DFT results

Within rev-vdW-DF2, a two-dimensional (2D) nanosheet of BN (#187) (2L) (remark: doubtful) is found to have a VBM depth below vacuum of 6.04 eV.
A Zn(Ga) center in InGa2Al3P6 (#8) (substituted fraction x = 1/6) was studied in GGA-PBEsol, where its energy of substitution equals 1.09 eV.